Calculated properties

| Compound | System | Functional | Remark | Initial-state O 1s core-level binding energy shift relative to the O average in the defect-free film [eV] | Initial-state oxygen 1s core-electron binding energy minus that of the same atom without the defect [eV] |
|---|---|---|---|---|---|
| amorphous InGaZnO4 | O atom (bonded to 3 In; 3.77 Å from the defect) at interstitial H (charge +1; as a hydroxyl; nearest metals In at 2.4 Å, Zn at 2.5 Å, Zn at 2.6 Å, In at 2.6 Å and Ga at 2.7 Å) | r2SCAN | not checked against measurements; a learned potential made the glass; without the cell's charged background, about 0.2 eV higher per unit of positive charge; with the core hole its sign may differ | -0.42 | 0.10 |